Within PET-MAD-S 1.6 (machine-learned potential), I<sub>S</sub> (site 3 of 6) in trigonal HfTaSnS<sub>6</sub> (#156) (substituted fraction x = 1/24) (remark: doubtful: it includes the strain energy of another functional's geometry) is found to have an energy of substitution of 0.57 eV.
The (010) surface of orthorhombic RuB (#71) (film 9.8 angstroms in thickness) was studied in HSE06 hybrid DFT, where its calculated E<sub>gap</sub> equals 0.00 eV.
Re<sub>Si</sub> in trigonal TaSi<sub>2</sub> (#151) (substituted fraction x = 1/18) was studied in DFT (PBEsol), where its energy of substitution equals 2.45 eV.
Within HSEsol, Cl substituting for I (site 1 of 2) in CsCrI3 (Pbcn) (1 in 24) is found to have a net μ<sub>spin</sub> per cell of 32 μ_B and a largest single-site spin moment (m<sub>max</sub>) of 3.839 μ_B.
Pt<sub>Rh</sub> in cubic V<sub>7</sub>Rh (#229) (substituted fraction x = 1/4) was studied in DFT (PBEsol), where its energy of substitution equals -0.42 eV.
rhombohedral Mn<sub>2</sub>Fe<sub>5</sub>Co (#160) was studied in r2SCAN meta-GGA, where its average volume per atom equals 10.0 Å3/atom.
Within r2SCAN+SOC, Sc<sub>Y</sub> (next to 3 As and 3 Te) in trigonal Y<sub>3</sub>AsTe<sub>2</sub> (#164) (substituted fraction x = 1/12) is found to have a DOS near E<sub>F</sub> (about ±0.4 eV) of 0.491 states/eV per atom.
Within r2SCAN meta-GGA, the (11-20) surface of ULa2O6 (P-3m1) (5.9 Å film) is found to have a calculated E<sub>gap</sub> of 1.88 eV.
triclinic Mg<sub>2</sub>VI<sub>6</sub> (#2) was studied in BEEF-vdW, where its largest single-site spin moment (m<sub>max</sub>) equals 2.680 μ_B.
tetragonal Au<sub>8</sub>Cu (#139) was studied in EAM (force field), where its min. optical phonon freq. at Γ (imag. as negative) equals 47.48 cm^-1.
Neutral O<sub>i</sub> in monoclinic Ti<sub>3</sub>Mo<sub>4</sub>RuN<sub>8</sub> (#8) (supercell size: 32 atoms, reference: pure elements) was studied in r2SCAN meta-GGA, where its E<sub>form</sub> equals 1.97 eV.
Within r2SCAN-L, neutral Va<sub>Y</sub> (next to 6 Al and 1 Pt) in orthorhombic Y<sub>4</sub>PtAl<sub>3</sub> (#25) (32-atom supercell) is found to have a DOS near E<sub>F</sub> (about ±0.4 eV) of 0.823 states/eV per atom.
Neutral Co<sub>Rh</sub> (site 2 of 2) in tetragonal Rh<sub>2</sub>CoAl<sub>4</sub> (#123) (28-atom supercell) was studied in MS0, where its DOS near E<sub>F</sub> (about ±0.4 eV) equals 0.424 states/eV per atom.
Within rVV10, orthorhombic InAlS<sub>2</sub> (#62) is found to have an enthalpy of formation of -0.90 eV/atom.
A sheet of In2TeSe (Cm) (1 layer) was studied in rVV10, where its enthalpy of formation equals -0.20 eV/atom.
The (11-20) surface of trigonal MnPbTeO<sub>6</sub> (#149) (film 7.7 angstroms in thickness) was studied in MACE-MPA-0 (machine-learned potential) (remark: not the ground state), where its surface energy γ equals 0.91 J/m^2.
Within rev-vdW-DF2, monoclinic AlGa<sub>3</sub>Te<sub>10</sub> (#8) (remark: doubtful) is found to have an electron effective mass of 0.32 m_0.
Within r2SCAN meta-GGA, the (100) surface of orthorhombic Y<sub>3</sub>InS (#63) (film 7.8 angstroms in thickness) is found to have a DOS near E<sub>F</sub> (about ±0.2 eV) of 0.727 states/eV per atom.
Within SCAN+rVV10, Ni2AsSe2 (P63/mmc) is found to have a DOS near E<sub>F</sub> (about ±0.2 eV) of 0.453 states/eV per atom.
Within r2SCAN meta-GGA, Sn<sub>In</sub> (site 2 of 2) in rhombohedral ScIn<sub>2</sub>CrO<sub>6</sub> (#146) (substituted fraction x = 1/8) is found to have a largest single-site spin moment (m<sub>max</sub>) of 2.571 μ_B.
Neutral Mn<sub>Se</sub> in trigonal MnNiSe<sub>2</sub>O<sub>8</sub> (#164) (36-atom supercell) was studied in HSE06 hybrid DFT (remark: not the ground state; doubtful), where its largest single-site spin moment (m<sub>max</sub>) equals 4.626 μ_B.
Within r2SCAN+SOC, neutral Va<sub>Mo</sub> in tetragonal Ta<sub>3</sub>Mo (#129) (32-atom host supercell, Ta-rich regime) is found to have an E<sub>form</sub> of 2.67 eV.
Te substituting for Cl in RbGeF2Cl (P21/m) (1 in 6) was studied in r2SCAN meta-GGA, where its energy of substitution equals 3.04 eV.
Within r2SCAN meta-GGA, cubic RuAl<sub>12</sub> (#204) is found to have a lattice constant a of 7.464 angstrom, a calculated density of 3.393 g/cm3, a mean nearest-neighbor separation of 2.694 angstrom and a minimum nearest-neighbour distance of 2.694 angstrom.
Neutral In<sub>Mg</sub> (site 2 of 2) in monoclinic SrMg<sub>6</sub>In<sub>6</sub> (#12) (26-atom supercell) was studied in r2SCAN meta-GGA, where its DOS near E<sub>F</sub> (about ±0.4 eV) equals 0.350 states/eV per atom.
In<sub>Sn</sub> (4-fold site) in orthorhombic Ca<sub>2</sub>Pt<sub>4</sub>ZnSn<sub>3</sub> (#21) (substituted fraction x = 1/9) was studied in r2SCAN meta-GGA (remark: doubtful: it relaxed to a cell whose proportions differ from the given one's by over 8%), where its DOS near E<sub>F</sub> (about ±0.4 eV) equals 0.466 states/eV per atom.
orthorhombic Np (#62) was studied in MVS, where its DOS near E<sub>F</sub> (about ±0.2 eV) equals 1.795 states/eV per atom.
Within DFT-LDA, neutral Va<sub>Ge</sub> (next to 2 Ge and 2 Si) in tetragonal SiGe (#115) (64-atom supercell) (remark: doubtful) is found to have a net μ<sub>spin</sub> per cell of 0.000 μ_B.
The (100) surface of tetragonal FrK<sub>2</sub>NbO<sub>4</sub> (#121) (film 6.5 angstroms in thickness) was studied in DFT (PBEsol), where its electron affinity χ equals 2.07 eV.
Within DFT-LDA, tetragonal Pt<sub>5</sub>Ag (#123) is found to have a DOS near E<sub>F</sub> (about ±0.4 eV) of 1.253 states/eV per atom.
The (0001) surface of rhombohedral PtPd<sub>3</sub>Bi<sub>8</sub> (#148) (film 7.8 angstroms in thickness) was studied in HSE06 hybrid DFT, where its electron work function equals 4.15 eV.
Within PET-OMAD-S (machine-learned potential), neutral Va<sub>Ga</sub> (site 3 of 5) in tetragonal Sc<sub>3</sub>ZrGa<sub>12</sub> (#123) (supercell size: 32 atoms, reference: pure elements) is found to have an E<sub>form</sub> of 0.83 eV.